## Zr₆ON₂ (No. 162)
DFT (r2SCAN) results
ΔH_f: -1.56 eV atom⁻¹

## Mg₅Te₄S (No. 82), temperature: 300
Boltzmann equation in PET-MAD, on a structure that the potential relaxed and DFT didn't results
relative coherence contribution to the lattice thermal conductivity at room temperature (BTE, machine-learned potential): 1.00 %
Γ_4ph/Γ_total of heat-carrying modes (300 K, BTE, ML potential): 15.0 %
cutoff MFP giving half of the total lattice thermal conductivity at room temperature by the BTE with a machine-learned force field: 214.5 nm
lattice thermal conductivity along the a axis at room temperature from the Boltzmann transport equation with a machine learning interatomic potential: 9.94 W/m·K
phononic thermal conductivity κ_ph parallel to the crystallographic b axis at room temperature from the BTE with a machine learning potential (MLP): 9.94 W/m·K
κ_L,c(300 K) from MLIP + phonon BTE: 8.95 W/m·K

## Nb₄Cu₃ (No. 191)
phonons alone in r2SCAN, at 300 K results
electron λ_mfp (300 K, r2SCAN, any SOC correction applied): 3.0 nm
r2SCAN electron-phonon resistivity at room temperature, SOC-corrected where applicable: 44.19 micro-ohm cm

## Zn2TaN3 (Cmc21), temperature: 300, grain: 50, mass of: N, mass: 100.0
Boltzmann equation in the hybrid HSE06, with N's mass set to 100 results
⟨κ_l⟩ (300 K, BTE, HSE06, one element assigned a different mass): 15.55 W/m·K
largest eigenvalue of the κ_l tensor at room temperature (Peierls–Boltzmann equation, HSE06, mass of one species rescaled): 18.81 W/m·K
smallest eigenvalue of κ_lat (HSE06, phonon BTE, T = 300 K, one element's mass altered): 13.52 W/m·K
κ_L,max/κ_L,min at room temperature (HSE06 phonon BTE, mass of one element altered): 1.39
directionally averaged lattice thermal conductivity of the isotopically pure crystal at room temperature from the Boltzmann transport equation using HSE06, with an altered atomic mass for one element: 15.81 W/m·K
average phonon linewidth-to-frequency ratio at room temperature from the HSE06 Boltzmann transport equation with the mass of one element altered: 0.69 %

## CaSiTeO6 (P312)
hybrid DFT (HSE06) results
remark: or more
minimum vertical separation between the two lowest conduction bands near the CBM (HSE06): 3 eV

## Zr₃Cu₄Si₄ (No. 71)
DFT (r2SCAN) results
average volume per atom: 14.8 Å³/atom

## Cu₂GaAlS₄ (No. 82)
Boltzmann equation in r2SCAN results
fraction of the phonon thermal conductivity carried by interband tunneling at room temperature (r2SCAN BTE): 1.43 %
κ_ph anisotropy (most conductive over least conductive direction) at room temperature in r2SCAN: 1.05
smallest principal value of the lattice thermal conductivity tensor at room temperature calculated with the r²SCAN functional: 7.97 W/m·K
average frequency-normalised phonon broadening at room temperature at the r2SCAN level: 2.7 %
isotropic average of the lattice thermal conductivity tensor at room temperature (Boltzmann transport, r2SCAN meta-GGA): 8.22 W/m·K

## MnAsO4 (P21/c)
Meep, on r2SCAN+U with the gap of HSE06 results
wire-grid polarizer extinction ratio at 193 nm: 16.6 dB
TM transmittance of the wire-grid polarizer at 193 nm: 41 %